Calculated properties

DFT-PBEsol run on B substituting for Si at the metastable form of the coincidence interface of Si-terminated NiSi2(111) with O-terminated α-quartz SiO2(0001), one solute atom per 0.88 nm², matched at 7:4 surface cells, rotated by 19.1°, SiO2 strained by 2.4% and 2.4% (remark: the same calculation in r2SCAN missed its lab check; an idealized interface, with no sites tried inside the SiO2; the partner has distorted; the clean interface may be only metastable; the fracture surfaces are metastable; the conductor would break within itself first; the bare oxygen-rich face may have a lower form) finished: solute-induced change in the work of separation per solute atom in the Rice-Wang model, solute on the NiSi2 side after fracture (negative = embrittling) = 0.15 eV
DFT-PBEsol run on Ti in place of Si at the Σ3 (112)[1-10] symmetric tilt boundary of CaF2-structure CoSi2, one segregated atom for every 1.04 nm² of boundary (remark: not checked against measurements; the fracture surfaces are metastable) finished: change in Griffith work of interfacial separation per solute atom (Rice-Wang, negative if embrittling), solute at the energetically preferred site on either fracture surface = -0.49 eV
DFT-r2SCAN run on F at the Σ11 (332)[1-10] symmetric tilt grain boundary in fcc Cu, one solute atom per 1.20 nm² (remark: only its sign was checked against measurements) finished: free-surface minus interface segregation energy per solute atom (Rice-Wang, negative = embrittling), with the solute at its as-cleaved surface site = -0.89 eV, work of separation with solute minus that without, per area (solute not moved to another surface site after cleavage) = -0.12 J/m²
DFT-PBEsol run on Mg substituting for Si at the coincidence interface of Si-terminated CoSi2(111) with N-terminated WC-type TaN(0001), one solute atom per 0.86 nm², matched at 7:12 surface cells, rotated by 10.9°, TaN strained by -2.2% and -2.2% (remark: the same calculation in r2SCAN missed its lab check; an idealized interface, with no sites tried inside the TaN; a lower structure may exist; the clean interface may be only metastable; the conductor would break within itself first; the fracture surfaces are metastable) finished: solute-induced change in the work of separation per solute atom in the Rice-Wang model, solute on the TaN side after fracture (negative = embrittling) = -1.17 eV